Calculated properties

r2SCAN+rVV10 gives a top Si atom (originally bonded to 4 O) carrying 3 OCH3 (the surface has 3 H on its O atoms) on a-SiO2, 1.4 free OH per square nanometre (1.45 nm² cell) (remark: a state may be metastable; another bridge of the slab opens too; one patch of a glass that a learned potential made; the site is in a strained three-membered ring; the surface is metastable, as it has a lower form) a Bader charge of the Si atom of 3.34 e, a total Bader charge of the ligands of -2.46 e, an outward displacement of the Si atom of 1.89 Å, a length of the Si atom's shortest bond to the surface of 1.62 Å and a number of the Si atom's remaining bonds to the surface of 1.